Calculations on NaSr$_{2}$LaTe$_{4}$ (P2/m) with LDA yield a calculated smallest direct gap of 0.839 eV. Calculations on Sr2MgS3 (P-3m1) with M06-2X yield a calculated smallest direct gap of 6.233 eV.